Calculated properties

When SiH<sub>3</sub> adlayer on the Mo(110) surface (1.12 nm² of surface per periodic cell) is calculated with rev-vdW-DF2 (remark: at best metastable in rev-vdW-DF2), the work function Φ at 3.6 nm⁻² is 4.52 eV, the Bader net charge per adsorbed species (mean) at 3.6/nm² is -0.45 e, the work function Φ at 4.5 nm⁻² is 4.51 eV, the Bader net charge per adsorbed species (mean) at 4.5/nm² is -0.44 e, the work function Φ at 5.3 nm⁻² is 4.50 eV and the Bader net charge per adsorbed species (mean) at 5.3/nm² is -0.42 e. When pseudomorphic Ta/Pt(110) (3 atomic layers thick) is calculated with r2SCAN+rVV10 (remark: the program warned about an electronic state; the slab's magnetism may be an artefact), the work function is 3.95 eV, the nearest-neighbor distance from the first layer to substrate Pt is 2.70 Å, the Bader charge q per atom, first atomic layer is 1.00 e, the absolute Hirshfeld spin moment per atom of the top layer is 0.44 μ_B and the ε<sub>d</sub> − E<sub>F</sub> (top layer) is 0.93 eV. When initially clean Ir(100) after adsorption of 0.9 H atoms per nm² (simulation cell with a 1.18 nm² cross-section parallel to the surface) is calculated with rev-vdW-DF2//r2SCAN+rVV10 (remark: r2SCAN+rVV10 missed its lab check on level shifts), the work function is 5.80 eV and the change in work function from the unmodified surface is -0.01 eV. When the CH<sub>3</sub>O adlayer on Mo/Si-terminated t-MoSi<sub>2</sub>(110) (1.25 nm² of surface per periodic cell) is calculated with rev-vdW-DF2 (remark: the surface itself rearranges), the work function Φ at 9.6 nm⁻² is 2.89 eV and the Bader net charge per adsorbed species (mean) at 9.6/nm² is -0.77 e.